Computed values

| formula | case | functional | remark | segregation energy ΔE$_{seg}$ (zero for Y at the film centre, negative = more stable) [eV per Y] |
|---|---|---|---|---|
| substrate-free Hf$_{0.5}$Zr$_{0.5}$O$_2$ film 6 cation layers thick, cut parallel to the (001) plane of the monoclinic P21/c crystal | Hf–Zr plane-alternated film, 2×1 periodicity, bare, 2 Y_Hf and 1 V_O per cell of area 53 Å², dopants in the second cation layer on the lower-vacuum-level side of the undoped film | r²SCAN on r²SCAN+rVV10 geometries | the same calculation in r2SCAN+rVV10 missed its lab check | -0.073 |